Calculated properties

crystal  space group  system  theory  result
tetragonal CuO  #131  biaxial ε∥ = +1.5%, (100) plane  PBE+D2  D(E) averaged from about 0.2 eV below to about 0.2 eV above EF 0.559 states/eV per atom; mean carrier speed at the Fermi energy 2.961 10⁵ m/s
hexagonal CdSiZn  #187  pressure: 8 GPa  PBEsol  D(E) averaged from about 0.2 eV below to about 0.2 eV above EF 0.336 states/eV per atom
trigonal HfSSe3W  #156  -  PBE+D3(BJ)  D(E) averaged from about 0.2 eV below to about 0.2 eV above EF 0.162 states/eV per atom
cubic AgNi2Sn  #225  -  LDA (VWN)  D(E) averaged from about 0.2 eV below to about 0.2 eV above EF 0.540 states/eV per atom; mean carrier speed at the Fermi energy 6.428 10⁵ m/s
Li2VTe2  P-4m2  -  PBEsol  D(E) averaged from about 0.2 eV below to about 0.2 eV above EF 0.527 states/eV per atom; electron spin polarization in an energy window around EF 99.98 %; largest on-site spin moment 2.520 μ_B
monoclinic ordered NiSi0.25Ge0.75  #6  biaxial ε∥ = +3%, (010) plane  PBEsol  D(E) averaged from about 0.2 eV below to about 0.2 eV above EF 0.355 states/eV per atom
MoReS2Te2  P3m1  -1.6% uniaxial strain along [0001]  vdW-DF2  D(E) averaged from about 0.2 eV below to about 0.2 eV above EF 0.456 states/eV per atom
NiIn2  P-3m1  -  LAK  D(E) averaged from about 0.2 eV below to about 0.2 eV above EF 0.549 states/eV per atom; mean carrier speed at the Fermi energy 6.288 10⁵ m/s
Zr2TiC  P63/mmc  -1.6% biaxial strain in the (0001) plane  LDA  D(E) averaged from about 0.2 eV below to about 0.2 eV above EF 0.634 states/eV per atom
orthorhombic B4Mn3W3  #38  -  LAK  D(E) averaged from about 0.2 eV below to about 0.2 eV above EF 0.294 states/eV per atom; electron spin polarization in an energy window around EF 29.31 %; largest on-site spin moment 2.758 μ_B
trigonal C3Nb2W  #164  pressure: 5 GPa  r2SCAN  D(E) averaged from about 0.2 eV below to about 0.2 eV above EF 0.390 states/eV per atom
rutile O2W  #136  -  PBEsol+U  D(E) averaged from about 0.2 eV below to about 0.2 eV above EF 0.250 states/eV per atom